Simulation summary

compound; space group; system; method; remark; formation energy [eV/atom]; experiment
HfMnPt; P-62c; -; DFT (PBE); -; -0.6; -
TaNbCo6; P-6m2; -; r2SCAN meta-GGA; -; 0.0; -
ScAl2B5As8; Cm; -; DFT (PBEsol); -; 0.1; -
V6PN2; P-31m; P-31m order with 33% unlike pairs; PET-OMat-S (machine-learned potential); -; -0.7; -
HfSnSe4; Cmmm; -; DFT (PBE); -; -0.7; -
PbTiO2Te; Pmm2; -; DFT (PBEsol); -; -1.5; -
Pb3Zn3S2Se4; P4mm; -; r2SCAN meta-GGA; -; -0.5; -
Bi2O2Te; R-3m; -; SevenNet-0 (machine-learned potential); doubtful: it includes the strain energy of another functional's geometry; -0.7; -
SrCu2TiSe4; Ama2; -; DFT (PBEsol); -; -0.9; -
Ta3TiSe8; -; sheet; DFT (PBE); doubtful: it includes the strain energy of another functional's geometry; -0.9; -
ZnNb2Se6; P42/mnm; -; DFT (PBE); -; -0.5; -
Zr2CB; P4/mmm; -; MACE-MPA-0 (machine-learned potential); -; -0.6; -
Sn2HgSeTe2; P3m1; -; PET-OMat-S (machine-learned potential); -; -0.2; -
ReSSe; P-6m2; -; PET-OMat-S (machine-learned potential); doubtful: it includes the strain energy of another functional's geometry; -0.2; -
HfSiC2; P63mc; -; DFT (PBE); -; -0.1; -
Hf4SSe6Te; Pm; -; DFT (PBE); doubtful: it includes the strain energy of another functional's geometry; -1.3; -
MgCdHgO3; Cmc21; -; DFT (PBEsol); -; -1.3; -
MoMn3Ge4; R3; -; MACE-MPA-0 (machine-learned potential); -; -0.2; -
FePd6In; P4/mmm; -; PET-OMat-S (machine-learned potential); -; -0.3; -
BaSrHg10; P6/mmm; -; revTPSS; doubtful: it includes the strain energy of another functional's geometry; -0.3; -
MgCd2Te3; I-4m2; -; DFT (PBE); -; -0.6; -
SrCaZr2O6; Cmmm; -; MACE-MPA-0 (machine-learned potential); -; -3.4; -
Ta2O5; C2/m; -; LAK; doubtful: it includes the strain energy of another functional's geometry; -3.1; Ta2O5 (phase not stated): formation enthalpy = -488.8 kcal/mol (298 K, combustion calorimetry)
Sc3AlN4; P-6m2; -; WC; doubtful: it includes the strain energy of another functional's geometry; -2.0; -
WPtS4; -; 2D form; DFT (PBE); -; -0.4; -
YSbI6; R3; -; PET-MAD-S 1.6+D3(BJ) (machine-learned potential); -; -1.3; -
VWS4; P-6m2; -; PBE+D3(BJ); -; -1.0; -
InAlN2; P3m1; -; optB88-vdW; -; -0.8; -
MnNiAl2; P4/mmm; -; MACE-MPA-0 (machine-learned potential); -; -0.5; -
ZrSnSe4; -; 2D form; DFT (PBEsol); -; -0.7; -
NbCo2Al; P4/mmm; -; AM05; -; -0.4; -
Cd3SeTe2; P3m1; P3m1 ordering, 17% unlike pairs; DFT (PBE); -; -0.5; -